PBEsol on rescaled r²SCAN geometries predicts that a freestanding 1.21-nm-diameter nanowire oriented along the [100] direction of nickel disilicide (#225) (48-atom Ni$_{16}$Si$_{32}$ repeat unit) has a Fermi-level DOS per atom of 0.391 states/(eV atom).
LDA on PBEsol geometries gives randomly distributed Al vacancies in zirconium trialuminide (#139) (D0_23 structure, 5.8 defects per 100 lattice sites, i.e. 8% of the Al sublattice) a Fermi-level DOS per atom of 0.38 states/(eV atom).
PBEsol on rescaled r²SCAN geometries gives a free-standing 0.59 nm diameter [001] nanowire of IrSi (Pnma) (12 atoms per repeat, as Ir6Si6) (remark: partly reconstructed from the ideal cut; its moments gain little, and may vanish with more k-points) a Fermi-level DOS per atom of 0.403 states/(eV atom).
r²SCAN predicts that a freestanding (111) thin film (t = 1.84 nm) of cobalt disilicide (#225) (18-atomic-layer slab, Si-terminated on both sides, unrelaxed spacing of 0.77 Å to the subsurface Co layer, ordered O adlayer of 8.2 atoms/nm² on the top surface) has an electronic density of states D(E$_{F}$) per atom of the conducting material of 0.416 states/(eV atom).
PBEsol on rescaled r²SCAN geometries gives a freestanding (100) thin film (t = 0.19 nm) of rhodium metal (#225) (number of atomic layers N = 1) a Fermi-level DOS per atom of 1.94 states/(eV atom).
LDA on PBEsol geometries gives randomly placed Ti atoms on Si sites in TiSi2 (Cmcm) (12.1 per 100 lattice sites, or 18% of the Si sites) (remark: a cell changed shape, which a film might not allow) a Fermi-level DOS per atom of 0.57 states/(eV atom).
PBEsol on rescaled r²SCAN geometries gives a freestanding (112) thin film (t = 0.68 nm) of niobium arsenide (#109) (6 atomic planes, top and bottom surfaces differ, upper one terminated by Nb) (remark: functionals differ widely on its moments) a Fermi-level DOS per atom of 1.08 states/(eV atom).
PBEsol gives randomly distributed Al vacancies in Al$_{2}$Ca (#227) (c = 5.9/100 per lattice site, or 9% relative to Al sites only) a Fermi-level DOS per atom of 0.53 states/(eV atom).
r²SCAN on PBEsol geometries gives non-crystalline Al$_{5}$Mo (quenched from the melt) (remark: a learned potential made the glass) a DOS(E$_{F}$) of 0.37 states/(eV atom) and an energy above the R-3c crystal of 0.214 eV/atom.
RPBE on rescaled r²SCAN geometries predicts that a free-standing 0.99 nm diameter [10-10] nanowire of TaN (P-6m2) (36 atoms per repeat, as Ta18N18) (remark: another spin state competes) has a Fermi-level DOS per atom of 0.368 states/(eV atom).
PBEsol on rescaled r²SCAN geometries predicts that a freestanding (100) thin film (t = 1.04 nm) of ruthenium aluminide (#221) (7-atomic-layer slab, Al termination on both surfaces, ordered Cl overlayer adsorbed on the upper one at a coverage of 5.6 atoms/nm²) has an electronic density of states D(E$_{F}$) per atom of the conducting material of 0.662 states/(eV atom).
LDA on PBEsol geometries gives silicon atoms randomly occupying hafnium lattice sites in hafnium disilicide (#63) (c = 5.9/100 per lattice site, or 18% relative to Hf sites only) (remark: many defects may have changed form on relaxing) a Fermi-level DOS per atom of 0.23 states/(eV atom).
PBEsol predicts that non-crystalline Rh$_{80}$P$_{20}$ (quenched from the melt) (remark: a learned potential made the glass) has a DOS(E$_{F}$) of 1.2 states/(eV atom).
PBEsol gives a freestanding (111) thin film (t = 2.94 nm) of platinum (#225) (13 monolayers) a Fermi-level DOS per atom of 2.13 states/(eV atom).
PBEsol on rescaled r²SCAN geometries predicts that a free-standing 0.73 nm thick (100) film of RuSi (Pm-3m) (5 atomic layers, both faces Si-terminated) has a Fermi-level DOS per atom of 0.758 states/(eV atom).
RPBE on rescaled r²SCAN geometries gives a freestanding 0.85-nm-diameter nanowire oriented along the [111] direction of nickel monoaluminide (#221) (24-atom Al$_{12}$Ni$_{12}$ repeat unit) a Fermi-level DOS per atom of 0.547 states/(eV atom).